Calculated properties

When one Ne atom in HfAl2O5 in non-crystalline form (at the bottleneck of one simulation cell, centered 1.75 Å from the nearest atom of the unperturbed glass, shortest guest–host contact Ne···Al 2.02 Å) is calculated with r²SCAN on r²SCAN+rVV10 geometries (remark: not checked against measurements; a learned potential made the glass; bonds of the glass change; what the saddle joins is unconfirmed; the barrier is only a lower bound for its path), the gas permeation barrier, taken as the maximum insertion energy along the easiest path through the glass with respect to the free gas is 3.50 eV and the E_TS − E_min for diffusion (TS: highest point of the easiest path through the glass, min: lowest-energy site) is 2.89 eV.

We ran DD-PBE0 on HSE06 geometries on Se on As's site next to a vacancy of Ga in zinc-blende GaAs (F-43m) (charge -1, spin 1/2, about Cs symmetry, nucleus: Ga with 4 As at 2.43 to 2.47 Å, 2.43 Å from the atom with the most spin, mean of 2 alike) (remark: probably depends on the cell's size) and found that its Voronoi atomic spin population ρ is 0.008 electrons.